formula  case  method  remark  in-plane surface stress τ in the direction of the 4.75 Å cell vector (positive in tension) [N/m]  surface stress perpendicular to the 4.75 Å cell edge (tensile positive) [N/m]  abs. shear surface stress (along the 4.75 Å cell axis) [N/m]
substrate-free alpha-Al2O3 film (R-3c corundum) with (10-10) orientation and 12 layers of cations  indexing cell 4.8 Å × 4.8 Å × 13.0 Å, H2O uptake of 6 per 62 Å² per side  r2SCAN+rVV10  not checked against measurements  0.16  -3.21  0.00